Computed values

Q: What does HSE06 give for Cs2(N3)I (I4/mmm, no. 139)?
A: The theoretical band gap Eg is 5.35 eV.

Q: What does r2SCAN+rVV10 give for C3HB2N2 (P-3m1)?
A: The theoretical band gap Eg is 2.38 eV.

Task: estimate the r²SCAN result for NbMnCo2 (Fm-3m).
Answer: theoretical band gap Eg 0.00 eV

Q: What does PBEsol give for ZrTa2 (I4/mmm, no. 139)?
A: The theoretical band gap Eg is 0.00 eV.

Task: estimate the HSE06 result for Ac4Bi2MgO4 (I4/mmm, no. 139).
Answer: theoretical band gap Eg 0.75 eV

Q: What does HSE06 give for Cs3Zr7BCl20 (R-3c, no. 167)?
A: The theoretical band gap Eg is 1.92 eV.

Task: estimate the r2SCAN+D4 result for Te3S2O15 (P-1).
Answer: theoretical band gap Eg 1.21 eV

Task: estimate the HSE06 result for Sr2CaTi3O9 (P4/mmm, no. 123).
Answer: theoretical band gap Eg 3.36 eV